When GaB3P4 (space group Amm2) is calculated with DFT-r2SCAN, the volume is 14.4 Å³/atom.